ThMg16Al12 (space group I-43m)
functional: DFT-r2SCAN
bulk modulus: 56 GPa

MnPd2 (space group Pnma)
functional: DFT-r2SCAN
bulk modulus: 154 GPa

AgGa5O8 (space group F-43m)
functional: r2SCAN+rVV10
bulk modulus: 185 GPa

rhombohedral WBSe (space group #166)
functional: r2SCAN+rVV10
bulk modulus: 84 GPa